* tetragonal AlGaSb₂ (P-4m2), substitutional Cr on the Al site (Cr_Al), alloy with ordered site occupancies: r²SCAN+rVV10 with HSE06 band edges (remark: a charge may not be stable; a further charge may be stable; this method missed its lab check) lowest stable net charge -2 e
* rhombohedral Bi2Se3 (R-3m), interstitial C: DD-RSH-CAM (remark: a charge may not be stable; a lower state may be missing; a further charge may be stable; this method missed its lab check) lowest stable net charge -2 e
* cubic boron monoarsenide (F-43m), substitutional Ir on the B site (Ir_B): r²SCAN with HSE06 band edges lowest stable net charge -1 e
* HfZrO4 (Cmmm), Re on Hf's site: DD-RSH-CAM (remark: the carriers may be the host's own; a charge may not be stable) lowest stable net charge -3 e
* cubic Zn₇MgSe₈ (F-43m), substitutional Pt on the Zn site (Pt_Zn), chemically ordered alloy, 4b site, 4 Se neighbors, mean bond length 2.47 Å: r²SCAN with HSE06 band edges (remark: a charge may not be stable) lowest stable net charge -2 e
* tetragonal ZnMgSe₂ (P-4m2), substitutional Na on the Zn site (Na_Zn), alloy with ordered site occupancies: DD-RSH-CAM (remark: a lower state may be missing; a further charge may be stable; this method missed its lab check) lowest stable net charge -1 e
* 2H-aluminium nitride, Ta interstitial defect (Taᵢ): DD-RSH-CAM (remark: a lower state may be missing; a charge may not be stable; this method missed its lab check) lowest stable net charge -2 e
* cubic AlIn₃As₄ (P-43m), substitutional Rh on the In site (Rh_In), alloy with ordered site occupancies: HSE06 hybrid DFT lowest stable net charge -1 e
* tetragonal AlInP₂ (P-4m2), substitutional Re on the Al site (Re_Al): DD-RSH-CAM lowest stable net charge -1 e
* cubic CdMg₃Te₄ (P-43m), Ag interstitial defect (Agᵢ), alloy with ordered site occupancies: r²SCAN+rVV10 with HSE06 band edges (remark: a lower state may be missing; the guest may have taken a host atom's site) lowest stable net charge -1 e
* Pb2ZrTiO6 (R3m), Fe on Ti's site: DD-RSH-CAM (remark: the carriers may be the host's own; a charge may not be stable; this method missed its lab check) lowest stable net charge -4 e
* rhombohedral Bi2Te3 (R-3m), Si on Te's site, on the 6c site with 3 Bi + 2 Te neighbours at a mean 3.36 Å: DD-RSH-CAM (remark: a further charge may be stable; this method missed its lab check) lowest stable net charge -2 e